DFT results

- (101) face of α-cristobalite (SiO2) bearing 4.9 single silanols (≡Si–OH) per square nanometre, reaction O-SiMeCl2* + NH3 → O-SiMeCl(NH2)* + HCl (co-reactant's ligand exchange; following O-H* + SiMeCl3 → O-SiMeCl2* + HCl; the grafted Si is bonded to one O of the surface), 1.63 nm² cell: transition-state theory on r²SCAN+rVV10 (remark: this method missed its lab check on barriers; the products lie above the transition state) log10(r/s⁻¹) per free site from the gas at 1 Torr and 100 °C -0.1, log10(r/s⁻¹) per free site from the gas at 1 Torr and 200 °C 0.1, log10(r/s⁻¹) per free site from the gas at 1 Torr and 300 °C 0.2, log10(r/s⁻¹) per free site from the gas at 1 Torr and 400 °C 0.3, log10 surface reaction rate constant (s⁻¹, from the adsorbed state, 100 °C) 0.7, log10 surface reaction rate constant (s⁻¹, from the adsorbed state, 200 °C) 2.8
- Si(100)-(2×1):Cl with one Cl per dimer atom, etch step (*Si)2(*SiCl)Si• + PF5(g) → (*Si)2(*SiCl)SiF + PF4(g) (the dangling bond taking F from PF5), 1.18 nm² cell: transition-state theory on HSE06-D3(BJ)//r²SCAN+rVV10 (remark: this method missed its lab check on barriers; semilocal DFT tends to lower or remove radicals' barriers) log10(r/s⁻¹) for barrier crossing per vacant site from the gas at 1 Torr and 25 °C -11.7, log10(r/s⁻¹) for barrier crossing per vacant site from the gas at 1 Torr and 250 °C -5.4, log10(r/s⁻¹) for barrier crossing per vacant site from the gas at 1 Torr and 600 °C -1.8, log10 of the elementary-step rate constant in s⁻¹ from the adsorbed state at T = 25 °C -4.8, log10 of the elementary-step rate constant in s⁻¹ from the adsorbed state at T = 250 °C 2.9, log10 of the elementary-step rate constant in s⁻¹ from the adsorbed state at T = 600 °C 7.0